hybrid DFT (HSE06) gives the V_Hf–V_O pair in ferroelectric orthorhombic hafnium(IV) oxide (charge -1, spin 1/2, on the O site with 3 Hf at a mean 2.10 Å, about C1 symmetry, nucleus: O with 3 Hf at 2.03 to 2.14 Å, 2.72 Å from the atom with the most spin) (remark: this charge is never the stable one; the electron may be partly the host's own) a principal ¹⁷O hyperfine value (smallest in size) of -0.73 MHz, a principal ¹⁷O hyperfine value (middle in size) of -1.14 MHz, a principal ¹⁷O hyperfine value (largest in size) of -9.60 MHz and a core-polarization part of the isotropic ¹⁷O hyperfine coupling of 2.21 MHz.
hybrid DFT (HSE06) predicts that B on Si's site next to C on O's site in α-quartz SiO2 (space group P3221) (charge -1, spin 1, about C1 symmetry, nucleus: O with 2 Si at 1.60 to 1.64 Å, 2.84 Å from the atom with the most spin) has a principal ¹⁷O hyperfine value (smallest in size) of -1.13 MHz, a principal ¹⁷O hyperfine value (middle in size) of -2.11 MHz, a principal ¹⁷O hyperfine value (largest in size) of -7.83 MHz and a core-polarization part of the isotropic ¹⁷O hyperfine coupling of 1.83 MHz.